DFT results

Crystal  Symmetry  Functional  Formation energy per atom [eV atom⁻¹]
Ge4SiSb3  R3m  optB86b-vdW  0.1
Na2PdC2  P-3m1  r2SCAN+rVV10  0.0